First-principles data

Formula, Symmetry, Case, Theory, Result, measured
C15 Pt2La, No. 227, -, r2SCAN, electronic DOS in a window of about ±0.2 eV centered on the Fermi energy 0.359 states/eV per atom, -
Heusler LiPd2Ge, No. 225, -3% [001] uniaxial strain, LDA, electronic DOS in a window of about ±0.2 eV centered on the Fermi energy 0.467 states/eV per atom; average vF 6.682 10⁵ m/s, -
AlB2-type TiB2, P6/mmm, at 4.5 GPa, PBE, electronic DOS in a window of about ±0.2 eV centered on the Fermi energy 0.133 states/eV per atom; directionally averaged bare plasma frequency 3.571 eV; ab-plane unscreened plasma frequency 3.674 eV; intraband plasma frequency ωp (E ∥ c) 3.355 eV; directionally averaged resistivity–mean free path product 22.93 10⁻¹⁶ Ω m²; resistivity–mean free path product in the basal plane 20.89 10⁻¹⁶ Ω m², -
HfZrTi2N4, No. 99, -, PBE, electronic DOS in a window of about ±0.2 eV centered on the Fermi energy 0.403 states/eV per atom, -
TiAg2Al, No. 99, fixed TiCu2Al cell, LDA, electronic DOS in a window of about ±0.2 eV centered on the Fermi energy 0.544 states/eV per atom; average vF 4.435 10⁵ m/s, -
B2 ScRu, No. 221, -, AM05, electronic DOS in a window of about ±0.2 eV centered on the Fermi energy 0.910 states/eV per atom; average vF 5.257 10⁵ m/s; GH 57.29 GPa; Hill Young's modulus EH 153.0 GPa; elastic stiffness constant C11 253.3 GPa; elastic stiffness constant C12 106.1 GPa, Young's modulus 155 GPa (B2)
TaVMoP3, No. 156, -, r2SCAN, electronic DOS in a window of about ±0.2 eV centered on the Fermi energy 0.397 states/eV per atom; GH 133.9 GPa; Hill Young's modulus EH 329.6 GPa; elastic stiffness constant C11 313.9 GPa; elastic stiffness constant C12 101.3 GPa; elastic stiffness constant C13 156.4 GPa, -
Al3N2Sb, No. 156, -, WC, electronic DOS in a window of about ±0.2 eV centered on the Fermi energy 0.169 states/eV per atom, -
NaCl-type SnAs, -, -, r2SCAN, electronic DOS in a window of about ±0.2 eV centered on the Fermi energy 0.308 states/eV per atom; average vF 15.06 10⁵ m/s; directionally averaged bare plasma frequency 8.791 eV; directionally averaged resistivity–mean free path product 9.647 10⁻¹⁶ Ω m², -
NbRuPtCu, P4mm, -, PBEsol, electronic DOS in a window of about ±0.2 eV centered on the Fermi energy 0.327 states/eV per atom; average vF 3.477 10⁵ m/s; GH 84.98 GPa; Hill Young's modulus EH 228.5 GPa; elastic stiffness constant C11 312.4 GPa; elastic stiffness constant C12 245.4 GPa, -
α-Sn, No. 227, -, PW91, electronic DOS in a window of about ±0.2 eV centered on the Fermi energy 0.083 states/eV per atom, -
TiTaMo2, Fm-3m, -, r2SCAN, electronic DOS in a window of about ±0.2 eV centered on the Fermi energy 1.181 states/eV per atom; average vF 4.997 10⁵ m/s; directionally averaged bare plasma frequency 7.835 eV; directionally averaged resistivity–mean free path product 5.000 10⁻¹⁶ Ω m², -
Pt2CuAl, P3m1, on the lattice of Ag2CuAl, r2SCAN, electronic DOS in a window of about ±0.2 eV centered on the Fermi energy 0.375 states/eV per atom; average vF 6.189 10⁵ m/s; directionally averaged bare plasma frequency 5.436 eV; ab-plane unscreened plasma frequency 6.274 eV; intraband plasma frequency ωp (E ∥ c) 3.149 eV; directionally averaged resistivity–mean free path product 13.54 10⁻¹⁶ Ω m², -
α-YC2, -, -1% [001] uniaxial strain, PBEsol, electronic DOS in a window of about ±0.2 eV centered on the Fermi energy 0.248 states/eV per atom; average vF 9.579 10⁵ m/s; directionally averaged bare plasma frequency 7.099 eV; ab-plane unscreened plasma frequency 6.583 eV; intraband plasma frequency ωp (E ∥ c) 8.030 eV; directionally averaged resistivity–mean free path product 10.22 10⁻¹⁶ Ω m², -
IrCuAl2, No. 123, fixed NiCuAl2 cell, LDA, electronic DOS in a window of about ±0.2 eV centered on the Fermi energy 0.233 states/eV per atom; average vF 7.808 10⁵ m/s, -
ε-TaN, No. 189, [11-20]–[1-100] shear strain: +3%, PBEsol, electronic DOS in a window of about ±0.2 eV centered on the Fermi energy 0.098 states/eV per atom; directionally averaged bare plasma frequency 3.245 eV; directionally averaged resistivity–mean free path product 34.69 10⁻¹⁶ Ω m²; energy relative to the unstrained structure 5.278 meV/atom; shear stress 5.016 GPa, -